Calculations on a stepped V(110) surface with a single Ta adatom at a close-packed step with transition-state theory on r2SCAN+rVV10 with PBEsol's prefactor (remark: this method missed its lab check on barriers; the adatom is metastable, as it's lower once it enters or rearranges the surface; the prefactor is assumed, and may be tenfold off) yield a rate per path of descending the step by exchange (25 °C) of 1.4e+08 s⁻¹, a rate per path of descending the step by exchange (100 °C) of 9.1e+08 s⁻¹, a rate per path of descending the step by exchange (250 °C) of 7.5e+09 s⁻¹ and a rate per path of descending the step by exchange (400 °C) of 2.4e+10 s⁻¹.